[r²SCAN] 3C-SiC (F-43m), Pt-for-C substitution, uncharged: Pt displacement from the ideal lattice site = 0.44 Å